First-principles data

At the hybrid DFT (HSE06) level, monoclinic fergusonite LuNbO4 shows a Lu–neighbour distance averaged over the 8 closest atoms of 2.330 Å.